Calculated properties

Q: What does LDA+U give for PtPdMnO$_{6}$ (P312) (remark: doubtful: it includes the strain energy of another functional's geometry)?
A: The formation energy referenced to the P$\bar{3}$1m phases of MnPd$_{2}$O$_{6}$ and MnPt$_{2}$O$_{6}$ is -4.688 meV per atom.